hydroxylated hexagonal La₂O₃(0001) surface with 10.0 OH/nm², band of the bend of OH bonded to two La (the higher in wavenumber of 2 such; one mode per cell), 1.2 nm² surface cell by rev-vdW-DF2 (remark: such values missed their lab check in r2SCAN+rVV10; one of several forms of this termination) => harmonic normal-mode frequency 752 cm⁻¹
initially unpassivated copper (110) surface with chlorine adsorbed to an areal density of 11.2 atoms/nm², reaction HCl(g) → Cl(surface) + 1/2 H2(g), 0.72 nm² supercell by RPBE//r2SCAN+rVV10 (remark: r2SCAN+rVV10 missed its lab check; a rebuilt layer, which a real surface needn't reach) => coverage-averaged reaction energy, 0 → this coverage -0.27 eV
Si(111) terminated with one H per outermost Si atom, etch step (*Si)Si(OH)3 + H2O(g) → *SiH + Si(OH)4(g) (H2O breaking the last Si-Si back bond), 1.15 nm² supercell by transition-state theory on ωB97M-V//r2SCAN+rVV10 (remark: r2SCAN+rVV10 missed its lab check on barriers; the reference surface relaxed to a lower form) => log10 of the reaction rate per free site (s⁻¹) from the gas at 1 Torr and 25 °C -15.3, log10 of the reaction rate per free site (s⁻¹) from the gas at 1 Torr and 250 °C -8.0, log10 of the reaction rate per free site (s⁻¹) from the gas at 1 Torr and 600 °C -4.0, log10 k (k in s⁻¹) at 25 °C, starting from the adsorbed state -11.5, log10 k (k in s⁻¹) at 250 °C, starting from the adsorbed state -1.3, log10 k (k in s⁻¹) at 600 °C, starting from the adsorbed state 4.1
am-InGaZnO₄, O atom (bonded to 1 Ga and 2 Zn; 2.00 Å from the defect) at interstitial H (charge +1; as a hydroxyl; nearest metals Ga at 2.5 Å, Ga at 2.6 Å, In at 2.6 Å, Ga at 2.9 Å and Zn at 3.1 Å) by r2SCAN (remark: not checked against measurements; a learned potential made the glass; without the cell's charged background, about 0.2 eV higher per unit of positive charge; with the core hole its sign may differ) => O 1s binding energy shift without final-state effects, relative to the O average in the defect-free film 0.13 eV, change in the atom's initial-state O 1s binding energy on introducing the defect 0.46 eV
W (110), bare, reaction Hf(NMe2)4 → C8H23HfN4* + H* (by C-H scission; Hf(NMe2)4 = tetrakis(dimethylamido)hafnium) at a full inhibitor layer of 3-hexyne (bound by hexyne → C6H9* + ½ H2; 3.4 per nm²), surface cell area 1.48 nm² by optB88-vdW//r2SCAN+rVV10 (remark: not checked against measurements; an unconfirmed saddle) => TS energy relative to separated reactants 0.89 eV, surface reaction barrier starting from the adsorbed state 1.80 eV, change in transition-state energy on inhibition, inhibited minus uninhibited, most favourable site on each surface 3.81 eV
gas-phase reaction La(OMe)3 → La(OMe)2 + OMe by a collision-limit estimate on ωB97M(2)//PBE0-D3(BJ) (remark: not checked against measurements) => log10(k∞,max/s⁻¹) at 200 °C -30.9, log10(k∞,max/s⁻¹) at 300 °C -22.4, log10(k∞,max/s⁻¹) at 400 °C -16.4
reaction Ru(dmbd)(CO)3* → Ru(CO)3* + dmbd* on Ru(0001) precovered with 7.5 O per nm², 1.59 nm² cell, dmbd: 2,3-dimethylbutadiene by r2SCAN+rVV10//rev-vdW-DF2 (remark: the same calculation in rev-vdW-DF2 missed its lab check on clean surfaces' barriers; a lower path may have been missed; only an estimate, as no saddle converged) => energy of the activated complex relative to the reactant in the gas phase -1.08 eV
oxygen vacancy near the SiO₂/Si(111) interface, d = 3.8 Å from interface 2 into a-SiO₂, local coordination 2 × Si by HISS (remark: one site in one model; shallow levels aren't counted) => equilibrium charge state for any Fermi level position in the Si gap 0.00 e